## NbPd, (101)-oriented slab, parent-cubic {111} orientation, thickness of about 9 Å, with replacement of the outermost niobium by tantalum
HSEsol results
work function: 4.87 eV